Computed values

| formula | system | functional | remark | binding energy of the Ni 2p3/2 photoemission line (zero at the Fermi level, calibrated using one measured line) [eV] |
|---|---|---|---|---|
| bare NiSi(010), in the setting Pnma, whose b is the shortest axis | surface Ni atom (bonded to 5 Si, and to I of the adsorbate; 0.1 Å above the adsorbate-free surface's top heavy atom) beside reacted TiI4 (split into I2Ti (on Ni and Si), I (on Si) and I (on Ni)), coverage 0.89 per nm² | PBEsol ΔSCF on r2SCAN+rVV10 geometries | its lab check passed, but had no case like this; the thin slab distorts; the surface is metastable, as it has a lower form; its calibration, in a metal, may not carry over; other products may be lower | 852.82 |